Computed values

We ran HSE06 ΔSCF on r2SCAN+rVV10 geometries on a C atom (in C12H14Hf; bonded to 3 H and C; 1.1 Å above the adsorbate-free surface's top heavy atom) of the adsorbed product of the step O-H* + O-Hf(MeCp)2(OMe)* → (O)2Hf(MeCp)2* + MeOH (earlier: Hf(MeCp)2Me(OMe) binds at O-H and loses Me as CH4) on OH-terminated m-HfO2(-111) (terminal OH: 2.3 nm⁻², bridging OH: 2.3 nm⁻²) (coverage 0.76 per nm²) (remark: not checked against measurements; the product may have lower forms) and found that its core-level C 1s binding-energy shift (relative to C bonded to 3 H and C in gaseous Hf(MeCp)2Me(OMe)) is -0.18 eV. When a C atom (in C5H8O2; bonded to 3 H and C; one of 2 alike) of reacted acetylacetone (enol) (turned into C6H11O2 (with CH3 from the slab, on Si)) on (101) surface of α-cristobalite SiO2 with Si-CH3 groups at a coverage of 4.9 nm⁻² (coverage 0.61 per nm²) is calculated with r2SCAN ΔSCF on r2SCAN+rVV10 geometries (remark: not checked against measurements; other products may be lower), the core-level C 1s binding-energy shift (relative to C bonded to 3 H and C in gaseous Hacac, a mean over 2 such atoms) is -1.57 eV, the initial-state part of the C 1s shift (relative to C bonded to 3 H and C in gaseous Hacac, a mean over 2 such atoms) is -0.62 eV and the final-state (screening) part of the C 1s shift (relative to C bonded to 3 H and C in gaseous Hacac, a mean over 2 such atoms) is -0.95 eV.